At the hybrid DFT (HSE06) level, Sr2Pd2Mn2Si3Ge (C2) shows a total magnetic moment per atom of 0.8 μ_B/atom. At the WC level, FeCo2AlC (P4/mmm) (-2% biaxial strain in the (100) plane) shows a total magnetic moment per atom of 0.2 μ_B/atom.